{"formula": "Y2PdAl6", "sg": "No. 164", "xc": "r2SCAN", "small-sphere absorption in water over the 400–700 nm range [μm²/μm³]": 14, "small-sphere absorption in water over the 700–1350 nm range [μm²/μm³]": 4.5}
{"formula": "Cu9Au2Ge", "sg": "No. 123", "xc": "r2SCAN", "small-sphere absorption in water over the 400–700 nm range [μm²/μm³]": 23, "small-sphere absorption in water over the 700–1350 nm range [μm²/μm³]": 2.4}
{"formula": "LaRhSb2", "sg": "P4/nmm", "xc": "r²SCAN+rVV10", "small-sphere absorption in water over the 400–700 nm range [μm²/μm³]": 19, "small-sphere absorption in water over the 700–1350 nm range [μm²/μm³]": 6.3}
{"formula": "CaLaMgZn", "sg": "No. 99", "xc": "r2SCAN", "small-sphere absorption in water over the 400–700 nm range [μm²/μm³]": 24, "small-sphere absorption in water over the 700–1350 nm range [μm²/μm³]": 5.7}
{"formula": "Ba6RhAu", "sg": "No. 12", "xc": "r²SCAN+rVV10", "small-sphere absorption in water over the 400–700 nm range [μm²/μm³]": 35, "small-sphere absorption in water over the 700–1350 nm range [μm²/μm³]": 8.8}
{"formula": "Y2RuPdC", "sg": "No. 123", "xc": "r2SCAN", "small-sphere absorption in water over the 400–700 nm range [μm²/μm³]": 23, "small-sphere absorption in water over the 700–1350 nm range [μm²/μm³]": 8.1}
{"formula": "HfTaGa", "sg": "No. 69", "xc": "r2SCAN", "small-sphere absorption in water over the 400–700 nm range [μm²/μm³]": 14, "small-sphere absorption in water over the 700–1350 nm range [μm²/μm³]": 4.9}
{"formula": "La2Ni4PdSi3", "sg": "P-4m2", "xc": "r2SCAN", "small-sphere absorption in water over the 400–700 nm range [μm²/μm³]": 21, "small-sphere absorption in water over the 700–1350 nm range [μm²/μm³]": 6.8}
{"formula": "MgSn3Se4", "sg": "No. 166", "xc": "r²SCAN+rVV10", "small-sphere absorption in water over the 400–700 nm range [μm²/μm³]": 7.6, "small-sphere absorption in water over the 700–1350 nm range [μm²/μm³]": 1.1}
{"formula": "Mg3Ni4Al", "sg": "No. 123", "xc": "r2SCAN", "small-sphere absorption in water over the 400–700 nm range [μm²/μm³]": 23, "small-sphere absorption in water over the 700–1350 nm range [μm²/μm³]": 5.8}
{"formula": "SrPdAgAs2", "sg": "No. 129", "xc": "r2SCAN", "small-sphere absorption in water over the 400–700 nm range [μm²/μm³]": 26, "small-sphere absorption in water over the 700–1350 nm range [μm²/μm³]": 6.9}
{"formula": "Y3Cu4Ge2", "sg": "P-62m", "xc": "r2SCAN", "small-sphere absorption in water over the 400–700 nm range [μm²/μm³]": 15, "small-sphere absorption in water over the 700–1350 nm range [μm²/μm³]": 7.1}
{"formula": "Sc2NiSn2", "sg": "No. 12", "xc": "r2SCAN", "small-sphere absorption in water over the 400–700 nm range [μm²/μm³]": 15, "small-sphere absorption in water over the 700–1350 nm range [μm²/μm³]": 6.2}
{"formula": "CaMg2Ga10", "sg": "No. 69", "xc": "r2SCAN", "small-sphere absorption in water over the 400–700 nm range [μm²/μm³]": 6.0, "small-sphere absorption in water over the 700–1350 nm range [μm²/μm³]": 2.0}
{"formula": "Ca4PtGa3", "sg": "No. 25", "xc": "r2SCAN", "small-sphere absorption in water over the 400–700 nm range [μm²/μm³]": 28, "small-sphere absorption in water over the 700–1350 nm range [μm²/μm³]": 7.1}
{"formula": "La4IrAu", "sg": "No. 11", "xc": "r2SCAN", "small-sphere absorption in water over the 400–700 nm range [μm²/μm³]": 24, "small-sphere absorption in water over the 700–1350 nm range [μm²/μm³]": 4.7}
{"formula": "Ho2Au", "sg": "No. 62", "xc": "r2SCAN", "small-sphere absorption in water over the 400–700 nm range [μm²/μm³]": 20, "small-sphere absorption in water over the 700–1350 nm range [μm²/μm³]": 5.7}
{"formula": "Fe5Co4", "sg": "No. 139", "xc": "r2SCAN", "small-sphere absorption in water over the 400–700 nm range [μm²/μm³]": 15, "small-sphere absorption in water over the 700–1350 nm range [μm²/μm³]": 6.1}
{"formula": "Ti2FeRh", "sg": "P4/mmm", "xc": "r2SCAN", "small-sphere absorption in water over the 400–700 nm range [μm²/μm³]": 12, "small-sphere absorption in water over the 700–1350 nm range [μm²/μm³]": 4.6}
{"formula": "Pt6AgZn", "sg": "P4/mmm", "xc": "r2SCAN", "small-sphere absorption in water over the 400–700 nm range [μm²/μm³]": 15, "small-sphere absorption in water over the 700–1350 nm range [μm²/μm³]": 2.8}
{"formula": "layered perovskite Sr2RuO4", "xc": "r2SCAN", "small-sphere absorption in water over the 400–700 nm range [μm²/μm³]": 6.5, "small-sphere absorption in water over the 700–1350 nm range [μm²/μm³]": 14}
{"formula": "BaPd3Sb", "sg": "Imma", "xc": "r2SCAN", "small-sphere absorption in water over the 400–700 nm range [μm²/μm³]": 19, "small-sphere absorption in water over the 700–1350 nm range [μm²/μm³]": 6.8}
{"formula": "V3MoGa2C2", "sg": "No. 156", "xc": "r2SCAN", "small-sphere absorption in water over the 400–700 nm range [μm²/μm³]": 11, "small-sphere absorption in water over the 700–1350 nm range [μm²/μm³]": 5.7}
{"formula": "La2NiPt3In2", "sg": "P3m1", "xc": "r2SCAN", "small-sphere absorption in water over the 400–700 nm range [μm²/μm³]": 22, "small-sphere absorption in water over the 700–1350 nm range [μm²/μm³]": 6.4}